HSEsol gives I-Cu2WSe4 a formation energy of -0.38 eV/atom. r2SCAN gives Li3TlHg2Te4 (P-3m1, no. 164) a formation energy of -0.66 eV/atom. r2SCAN gives ordered Cs0.5Rb0.5KTe3 (Pm, no. 6) (non-spin-polarized) a formation energy of -0.86 eV/atom. r2SCAN+D3 predicts that BaHfSe3 (Pnma, no. 62) has a formation energy of -1.95 eV/atom. r2SCAN gives BiU2N2 (I4/mmm, no. 139) a formation energy of -1.41 eV/atom. HSE06 gives BiOF (Pbcm, no. 57) a formation energy of -1.77 eV/atom. Measurements on Sr2SiO4 (orthorhombic, Pnma) find a formation enthalpy of -2305 kJ/mol (298 K). r2SCAN gives Sr2SiO4 (P2_1/m, no. 11) (non-spin-polarized) a formation energy of -3.23 eV/atom. HSE06 gives Li2OsNbO6 (R3, no. 146) a formation energy of -1.99 eV/atom.